Simulation summary

We ran DFT (r2SCAN) on Ca2MnAs2 (Cmc2_1, no. 36) (remark: without LO-TO splitting) and found that its top zone-centre optical mode is 250 cm^-1.
We ran HSE06 + spin-orbit coupling on positive charge carriers (holes) in LaCuW2O8 (P-1, no. 2) and found that its thermoelectric power (TEP) at 300 K with doping of 1e+18 per cubic centimetre is 688 μV K⁻¹, its thermoelectric power (TEP) at 300 K with doping of 1e+19 per cubic centimetre is 490 μV K⁻¹, its thermoelectric power (TEP) at 300 K with doping of 1e+20 per cubic centimetre is 292 μV K⁻¹ and its thermoelectric power (TEP) at 300 K with doping of 1e+21 per cubic centimetre is 102 μV K⁻¹.